formula & space group & functional & result & experiment \\
\hline
4H-strontium manganese trioxide & P6$_3$/mmc & r2SCAN+U & largest atomic moment 2.51 μB; magnetisation 0.00 T; lead of parallel spins over the best other order -71 meV per magnetic atom & SrMnO3 (cubic perovskite, Pm-3m): ordered moment 2.6 μB (for Mn) \\
MoSe & I4/mmm & r2SCAN+rVV10 & net moment 0.0 μB per atom & - \\
Ba2NiIrO6 & Fm-3m & r2SCAN+U & volume 13 Å³ per atom & - \\
Cu$_2$PtPd & Fm$\bar{3}$m & DFT-r2SCAN & density 13.37 g/cm³; energy above competing phases 20 meV/atom; cohesive energy 4.53 eV/atom; states at Fermi level 0.96 per eV per atom & - \\